Simulation summary

Compound; Space group; Functional; Largest atom-resolved magnetic moment [μ_B]; μ0M [T]; Energy advantage of parallel spin alignment over the best alternative arrangement [meV per magnetic atom]
Ca4MnO5; Cm; r²SCAN+U; 3.80; 0.00; -93